| Crystal | Symmetry | Case | Theory | Remark | Result |
|---|---|---|---|---|---|
| rock salt magnesia | - | N substituting for O next to a Mg vacancy defect | HSE06 | N_O–v_Mg can rearrange into a lower defect | total magnetization for charge state q = +1 2 μB; total magnetization for charge state q = -1 2 μB; total magnetization for charge state q = -2 1 μB; total magnetization for charge state q = -3 0 μB |
| hafnon (hafnium orthosilicate) | - | Y substituting for Hf next to Y substituting for Hf | HSE06 | - | total magnetization for charge state q = 0 2 μB; total magnetization for charge state q = -1 1 μB; total magnetization for charge state q = -2 0 μB |
| sapphire (aluminium oxide) | - | Ca substituting for Al next to an Al vacancy defect | HSE06 | Ca_Al–v_Al(+3) can rearrange into a lower defect; the host may rearrange around Ca_Al–v_Al(+3); Ca_Al–v_Al can rearrange into a lower defect; another spin is within 0.1 eV | total magnetization for charge state q = +3 5 μB |
| monoclinic ZrO2 | P21/c | Mg on Zr's site next to Ti on Zr's site | HSE06 | the host may rearrange around Mg_Zr–Ti_Zr(+1) | total magnetization for charge state q = +1 1 μB |
| rhombohedral perovskite lanthanum aluminum oxide | - | aluminum–oxygen divacancy | HSE06 | the host may rearrange around v_Al–v_O(+1) | total magnetization for charge state q = +1 0 μB |
| InGaZnO4 | P2/m | Si on Ga's site next to interstitial F, an ordered alloy | HSE06 | Si_Ga–F_i(0) can rearrange into a lower defect; Si_Ga–F_i can rearrange into a lower defect | total magnetization for charge state q = 0 0 μB |
| ceria (CeO2) | Fm-3m | O vacancy | HSE06 | - | total magnetization for charge state q = +2 0 μB |
| 2H-aluminium nitride | - | B substituting for Al next to interstitial N | HSE06 | - | total magnetization for charge state q = +3 0 μB; total magnetization for charge state q = +2 1 μB; total magnetization for charge state q = 0 1 μB; total magnetization for charge state q = -1 0 μB |